Calculated properties

Q: What does r2SCAN meta-GGA give for NbTi₂CN₂ in Imm2, no. 44?
A: The electronic density of states near the Fermi level (within about 0.2 eV) is 0.348 states/eV per atom.

Q: What does DFT (PBEsol) give for a B atom occupying a C lattice site (site 4 of 4) in Si₈C₅Ge₃ in P-4, no. 81 (sublattice concentration 1/10) (remark: doubtful)?
A: The substitutional energy is 0.07 eV.

Q: What does DFT (PBE) give for the (100) surface plane of Cu₅Au₂ in C2/m, no. 12 (13.1 Å thin film) (remark: doubtful: it includes the strain energy of another functional's geometry)?
A: The E_surf is 1.42 J m⁻².

Q: What does r2SCAN meta-GGA give for a neutral O-site vacancy (next to 3 Mg and 1 Zn) in Zn₂MgO₃ in P2₁, no. 4 (24-atom supercell, referenced to the pure elements)?
A: The formation enthalpy is 5.92 eV.

Q: What does DFT-LDA give for CdAs₂ in I4₁22, no. 98?
A: The mean atomic volume is 24.1 Å3/atom.

Q: What does rSCAN give for the (001) surface of rock-salt ZrN in Fm-3m (11.5 Å film) (remark: doubtful: it includes the strain energy of another functional's geometry)?
A: The E_surf is 1.59 J m⁻².

Q: What does PBE+D3(BJ) give for a neutral Sc-on-Se antisite defect in Sc₃NSe₃ in P-62m, no. 189 (28-atom simulation cell)?
A: The electronic density of states near the Fermi level (within about 0.4 eV) is 0.450 states/eV per atom.

Task: estimate the DFT (PBEsol) result for the (010) surface plane of SnGe₂SeTe₂ in Cm, no. 8 (8.3 Å thin film).
Answer: EA 4.10 eV

Task: estimate the DFT (PBEsol) result for BaSrTi2O6 in Fm-3m.
Answer: mean atomic volume 12.2 Å3/atom

Q: What does GFN1-xTB (tight binding) give for MoNbS₃Se in P3m1, no. 156 (remark: doubtful: it relaxed to a cell whose proportions differ from the given one's by over 8%)?
A: The electronic density of states near the Fermi level (within about 0.4 eV) is 0.489 states/eV per atom.

Task: estimate the HSE06@PBE result for a sheet of InGaSeTe in R3m (4 layers).
Answer: calculated minimum direct band gap 0.626 eV

Task: estimate the DFT (PBE) result for the (11-20) surface plane of NaHFCl in R3m, no. 160 (8.1 Å thin film).
Answer: distance between the top and bottom atomic planes of the slab 6.997 Å and minimum interatomic distance 1.014 Å

Task: estimate the DFT (PBEsol) result for Sn₂ZnMgO₆ in R3, no. 146.
Answer: lattice parameter a 5.293 Å and cell length c 14.10 Å

Q: What does PBEsol+D3 give for a Cu atom occupying a Cd lattice site in CdMg₃S₄ in R3m, no. 160 (-1.5% (111) epitaxial strain, dopant fraction 1/4) (remark: doubtful)?
A: The net spin magnetic moment per cell is 1 Bohr magnetons.

Task: estimate the r2SCAN meta-GGA result for the (111) surface plane of diamond (C) (H-terminated 12.4 Å slab).
Answer: VBM depth below vacuum 3.54 eV

Task: estimate the DFT (PBEsol) result for a (110) slab of CdLa (roughly 11 Å in thickness, outermost Cd sites occupied by Zn).
Answer: mean nearest-neighbour distance 3.196 Å, thickness t measured between outermost atomic centres 7.785 Å and distance from a substituted site to the nearest host atom in the film 3.110 Å